Within DFT-r2SCAN, MgPt$_{8}$ intermetallic (I4/mmm) is found to have a density of states within about 0.4 eV of the Fermi energy of 0.932 states/eV per atom.